DFT results

Within r²SCAN with spin-orbit coupling, Cu2ZnSiTe4 in I-4 is found to have a valley splitting Δ_v of the valence band edge at the r²SCAN level of 0.000 meV.
In4AsP3 in I-42m was studied in r²SCAN with spin-orbit coupling, where its valley splitting Δ_v of the valence band edge at the r²SCAN level equals 0.000 meV.